[HSE06 on r2SCAN geometries] InGaZnO4 in the amorphous state, Ga atom (bonded to 5 O at 1.88 to 2.00 Å), non-defective cell, melt-quench realization 3 (remark: such values missed their lab check; a learned potential made the glass): ⁷¹Ga quadrupole coupling constant (C_Q) = -7.5 MHz
[LAK on r2SCAN geometries] non-crystalline In–Ga–Zn oxide with [In]:[Ga]:[Zn] = 4:1:1, Ga atom (bonded to 5 O; 3.24 Å from the defect) at an O vacancy (charge +2; the missing O was bonded to 3 In and 1 Zn; nearest metals Zn at 2.1 Å, In at 2.4 Å, In at 2.7 Å, In at 2.8 Å and Ga at 3.2 Å) (remark: such values missed their lab check; a learned potential made the glass; includes a lasting rearrangement of the glass; the sign means little, as η is near 1): ⁷¹Ga quadrupole coupling constant (C_Q) = -15.0 MHz
[LAK on r2SCAN geometries] Ga2O3 in the amorphous state, Ga atom (bonded to 5 O; 2.53 Å from the defect) at an O vacancy holding one H (charge +1; as H on metal; the missing O was bonded to 3 Ga; nearest metals Ga at 1.7 Å, Ga at 2.5 Å, Ga at 2.6 Å, Ga at 3.6 Å and Ga at 3.6 Å) (remark: such values missed their lab check; a learned potential made the glass; includes a lasting rearrangement of the glass): ⁷¹Ga quadrupole coupling constant (C_Q) = 25.0 MHz
[LAK on r2SCAN geometries] amorphous Ga-Zn oxide (Ga:Zn = 1:5), Ga atom (bonded to 4 O at 1.80 to 1.87 Å) (the higher in coupling of 2 such), defect-free, quenched sample 1 (remark: such values missed their lab check; a learned potential made the glass): ⁷¹Ga quadrupole coupling constant (C_Q) = 15.9 MHz
[LAK on r2SCAN geometries] non-crystalline In–Ga–Zn oxide with [In]:[Ga]:[Zn] = 1:2:1, Ga atom (bonded to 4 O; 3.37 Å from the defect) at an O vacancy (charge 0; the missing O was bonded to 3 Ga; nearest metals Ga at 1.5 Å, Ga at 1.7 Å, Ga at 2.6 Å, Ga at 3.4 Å and Zn at 3.4 Å) (remark: such values missed their lab check; a learned potential made the glass): ⁷¹Ga quadrupole coupling constant (C_Q) = -18.6 MHz
[r2SCAN meta-GGA] non-crystalline In–Ga–Zn oxide with [In]:[Ga]:[Zn] = 2:1:1, Ga atom (bonded to 6 O; to 5 O without the defect; 2.83 Å from the defect) at interstitial H (charge +1; as a hydroxyl; nearest metals In at 2.6 Å, In at 2.8 Å, Ga at 2.8 Å, In at 2.9 Å and Ga at 3.1 Å) (remark: such values missed their lab check; a learned potential made the glass; the sign means little, as η is near 1): ⁷¹Ga quadrupole coupling constant (C_Q) = 4.1 MHz, quadrupolar asymmetry parameter η_Q = 0.98
[LAK on r2SCAN geometries] a-In-Ga-O (cation ratio In:Ga = 1:1), Ga atom (bonded to 4 O at 1.83 to 1.88 Å) (the higher in coupling of 2 such), non-defective cell, melt-quench realization 4 (remark: such values missed their lab check; a learned potential made the glass): ⁷¹Ga quadrupole coupling constant (C_Q) = 17.8 MHz
[r2SCAN meta-GGA] a-Ga-Zn-O (cation ratio Ga:Zn = 1:2), Ga atom (with a share of the trapped electrons; neighbours O at 1.88, 1.89 and 1.96 Å; nearest metal Zn at 2.46 Å; 2.29 Å from the defect) at interstitial H (charge -1; as a hydroxyl; nearest metals Ga at 2.3 Å, Zn at 2.3 Å, Zn at 2.4 Å, Zn at 2.6 Å and Zn at 2.7 Å) (remark: such values missed their lab check; a learned potential made the glass; metals trap two of the electrons, and in HSE06 such forms are almost never as stable as charge +1; includes a lasting rearrangement of the glass): ⁷¹Ga quadrupole coupling constant (C_Q) = -20.5 MHz, quadrupolar asymmetry parameter η_Q = 0.85
[r2SCAN meta-GGA] a-In-Ga-O (cation ratio In:Ga = 1:2), Ga atom (bonded to 5 O; 3.11 Å from the defect) at interstitial H (charge -1; as H on metal; nearest metals Ga at 1.5 Å, In at 3.0 Å, In at 3.0 Å, Ga at 3.1 Å and Ga at 3.2 Å) (remark: such values missed their lab check; a learned potential made the glass; usually not the lowest form at this charge): ⁷¹Ga quadrupole coupling constant (C_Q) = 17.8 MHz, quadrupolar asymmetry parameter η_Q = 0.86
[LAK on r2SCAN geometries] a-In-Ga-O (cation ratio In:Ga = 3:1), Ga atom (bonded to 5 O at 1.83 to 2.21 Å), non-defective cell, melt-quench realization 4 (remark: such values missed their lab check; a learned potential made the glass): ⁷¹Ga quadrupole coupling constant (C_Q) = -19.3 MHz
[r2SCAN meta-GGA] amorphous In-Ga-Zn oxide (In:Ga:Zn = 1:3:2), Ga atom (bonded to 4 O; 3.68 Å from the defect) at interstitial H (charge -1; as H on metal; nearest metals Ga at 1.6 Å, Ga at 2.4 Å, Zn at 2.4 Å, Ga at 2.8 Å and Zn at 2.9 Å) (remark: such values missed their lab check; a learned potential made the glass; usually not the lowest form at this charge; includes a lasting rearrangement of the glass): ⁷¹Ga quadrupole coupling constant (C_Q) = -16.5 MHz, quadrupolar asymmetry parameter η_Q = 0.78
[r2SCAN meta-GGA] a-Ga-Zn-O (cation ratio Ga:Zn = 2:1), Ga atom (bonded to 4 O; 3.06 Å from the defect) (the higher in coupling of 2 such) at interstitial H (charge +1; as a hydroxyl; nearest metals Zn at 2.3 Å, Ga at 2.4 Å, Zn at 2.6 Å, Zn at 2.8 Å and Ga at 3.1 Å) (remark: such values missed their lab check; a learned potential made the glass): ⁷¹Ga quadrupole coupling constant (C_Q) = 13.8 MHz, quadrupolar asymmetry parameter η_Q = 0.44
[r2SCAN meta-GGA] non-crystalline In–Ga–Zn oxide with [In]:[Ga]:[Zn] = 2:2:1, Ga atom (bonded to 4 O; 2.17 Å from the defect) at interstitial H (charge +1; as a hydroxyl; nearest metals Ga at 2.2 Å, Ga at 2.5 Å, Ga at 2.7 Å, In at 2.8 Å and Ga at 3.3 Å) (remark: such values missed their lab check; a learned potential made the glass): ⁷¹Ga quadrupole coupling constant (C_Q) = 13.0 MHz, quadrupolar asymmetry parameter η_Q = 0.38
[r2SCAN meta-GGA] non-crystalline In–Ga–Zn oxide with [In]:[Ga]:[Zn] = 3:2:1, Ga atom (bonded to 5 O; 2.71 Å from the defect) at an O vacancy holding two H (charge 0; as two H on metals; the missing O was bonded to 2 In and 1 Zn; nearest metals In at 2.0 Å, Zn at 2.3 Å, In at 2.4 Å, Ga at 2.8 Å and Ga at 3.4 Å) (remark: such values missed their lab check; a learned potential made the glass): ⁷¹Ga quadrupole coupling constant (C_Q) = -24.9 MHz, quadrupolar asymmetry parameter η_Q = 0.65
[r2SCAN meta-GGA] non-crystalline In–Ga–Zn oxide with [In]:[Ga]:[Zn] = 5:1:3, Ga atom (bonded to 4 O; 2.61 Å from the defect) at interstitial H (charge +1; as a hydroxyl; nearest metals In at 2.3 Å, In at 2.5 Å, In at 2.6 Å, Ga at 2.6 Å and In at 3.2 Å) (remark: such values missed their lab check; a learned potential made the glass): ⁷¹Ga quadrupole coupling constant (C_Q) = 14.2 MHz, quadrupolar asymmetry parameter η_Q = 0.70
[HSE06 on r2SCAN geometries] non-crystalline In–Ga–Zn oxide with [In]:[Ga]:[Zn] = 1:3:6, Ga atom (bonded to 3 O; to 4 O without the defect; 1.26 Å from the defect) at an O vacancy holding one H (charge -1; as H on metal; the missing O was bonded to 2 Ga and 2 Zn; nearest metals Ga at 1.3 Å, Zn at 1.8 Å, Zn at 2.0 Å, Zn at 3.1 Å and Ga at 3.6 Å) (remark: such values missed their lab check; a learned potential made the glass; metals trap two of the electrons, and in HSE06 such forms are almost never as stable as charge +1; includes a lasting rearrangement of the glass): ⁷¹Ga quadrupole coupling constant (C_Q) = -32.3 MHz
[LAK on r2SCAN geometries] a-In-Ga-O (cation ratio In:Ga = 1:5), Ga atom (bonded to 4 O; 3.53 Å from the defect) at an O vacancy (charge 0; the missing O was bonded to 3 Ga; nearest metals Ga at 1.5 Å, Ga at 1.8 Å, Ga at 2.1 Å, Ga at 3.2 Å and Ga at 3.5 Å) (remark: such values missed their lab check; a learned potential made the glass): ⁷¹Ga quadrupole coupling constant (C_Q) = -16.8 MHz
[HSE06 on r2SCAN geometries] non-crystalline In–Ga–Zn oxide with [In]:[Ga]:[Zn] = 4:2:3, Ga atom (bonded to 4 O; 2.83 Å from the defect) at interstitial H (charge -1; as a hydroxyl; nearest metals Zn at 2.6 Å, In at 2.6 Å, In at 2.7 Å, Ga at 2.8 Å and Ga at 3.1 Å) (remark: such values missed their lab check; a learned potential made the glass; it may ionize in a larger cell; metals trap two of the electrons, and in HSE06 such forms are almost never as stable as charge +1): ⁷¹Ga quadrupole coupling constant (C_Q) = 13.4 MHz
[HSE06 on r2SCAN geometries] a-Ga-Zn-O (cation ratio Ga:Zn = 1:1), Ga atom (bonded to 4 O; 2.84 Å from the defect) at interstitial H (charge -1; as a hydroxyl; nearest metals Ga at 2.4 Å, Zn at 2.4 Å, Ga at 2.7 Å, Ga at 2.8 Å and Ga at 2.8 Å) (remark: such values missed their lab check; a learned potential made the glass; metals trap two of the electrons, and in HSE06 such forms are almost never as stable as charge +1; includes a lasting rearrangement of the glass; the sign means little, as η is near 1): ⁷¹Ga quadrupole coupling constant (C_Q) = -10.1 MHz